compound, symmetry, method, modulus of rigidity (G) [GPa], Young's modulus [GPa]
PtAu2, P-3m1, DFT (r2SCAN), 36, 103
tetragonal SnZn₂SiP₄, "I4̄, No. 82", DFT (r2SCAN), 50, 125
NaInSi2O6, C2/c, DFT (r2SCAN), 57, 145
LaBi3Ni4O12, P1, r²SCAN+U, 64, 167
orthorhombic VGa₂O₄, "Imma, No. 74", r²SCAN+U, 83, 219
hexagonal AgTi₄C₃, "P6₃/mmc, No. 194", DFT (r2SCAN), 88, 224
rhombohedral NbScN₂, "R3̄m, No. 166", DFT (r2SCAN), 164, 409
cubic BiCa₃P, "Pm3̄m, No. 221", r²SCAN+rVV10, 31, 74